DFT results

* CuNpTe₂ (No. 14): DFT (PBEsol) PBEsol band gap excluding f states (at the Hubbard-I valence) 0.4 eV